Computed values

TiSi2 in Cmcm, interstitial P, most stable site, P takes a site of Si and pushes that atom out, P next to 2 Si and 6 Ti, host Si displaced off the lattice sites / DFT (r2SCAN) / vibrational energy ħω of P in the fixed host (lowest of three modes): 32 meV / vibrational energy ħω of P in the fixed host (middle of three modes): 35 meV / vibrational energy ħω of P in the fixed host (highest of three modes): 40 meV